DFT results

tetragonal Nb2MnIr2NiAl2 (P-4m2, No. 115) by HSE -> lowest zone-center optical phonon frequency (negative if imaginary) -74.67 1/cm
cubic Sr4SO3 (P-43m, No. 215) by MACE-MPA-0 (machine-learned potential) -> lowest zone-center optical phonon frequency (negative if imaginary) 81.14 1/cm
orthorhombic Hg3STe2 (Imm2, No. 44) by r²SCAN -> lowest zone-center optical phonon frequency (negative if imaginary) 17.83 1/cm
hexagonal titanium dioxide (P6_3/mmc, No. 194) by GGA-PBEsol -> lowest zone-center optical phonon frequency (negative if imaginary) 20.11 1/cm, ⟨ε∞⟩ 3.209, long-wavelength refractive index n∞ averaged over polarisation directions 1.791, birefringence (ne − no) 0.007; vs lab value: TiO2 (orthorhombic): refractive index 2.586 (293 K); TiO2 (rutile, P42/mnm): electronic permittivity 7.37 (weighted mean over directions), size of the birefringence 0.287 (visible)
hexagonal Ni2B3 (P6_3/mmc, No. 194) by GGA-PBEsol -> lowest zone-center optical phonon frequency (negative if imaginary) 142.9 1/cm
trigonal EuLaPd2As2 (P-3m1, No. 164) by PET-OMat-S (machine-learned potential) -> lowest zone-center optical phonon frequency (negative if imaginary) 61.87 1/cm
ErAuZn4 (F-43m) by PET-OMat-S (machine-learned potential) -> lowest zone-center optical phonon frequency (negative if imaginary) 27.49 1/cm
tetragonal SrNi2Sn2 (I4/mmm, No. 139) by GGA-PBEsol -> lowest zone-center optical phonon frequency (negative if imaginary) -34.07 1/cm
Nb4Ru2CoCu (Amm2) by PET-OMat-S (machine-learned potential) -> lowest zone-center optical phonon frequency (negative if imaginary) 90.70 1/cm
CoAg2 (I4/mmm) by GGA-PBEsol -> lowest zone-center optical phonon frequency (negative if imaginary) 99.67 1/cm
tetragonal MgLa2CoCd (P4/mmm, No. 123) by MACE-MPA-0 (machine-learned potential) -> lowest zone-center optical phonon frequency (negative if imaginary) 37.41 1/cm
trigonal Ba2CdS3 (P-3m1, No. 164) by SevenNet-0 (machine-learned potential) -> lowest zone-center optical phonon frequency (negative if imaginary) 24.06 1/cm
orthorhombic TiTa2C (Cmmm, No. 65) by MACE-MPA-0 (machine-learned potential) -> lowest zone-center optical phonon frequency (negative if imaginary) 94.02 1/cm
tetragonal RhCo2Pt2Al5 (P4/mmm, No. 123) by MACE-MPA-0 (machine-learned potential) -> lowest zone-center optical phonon frequency (negative if imaginary) 44.26 1/cm
orthorhombic strontium hafnium sulfide (Cmcm, No. 63) by MACE-MPA-0 (machine-learned potential) -> lowest zone-center optical phonon frequency (negative if imaginary) -87.06 1/cm
Ga2O6BrCl (R3m) by MACE-MPA-0 (machine-learned potential) (remark: doubtful: it relaxed to a cell whose proportions differ from the given one's by over 8%) -> lowest zone-center optical phonon frequency (negative if imaginary) -66.89 1/cm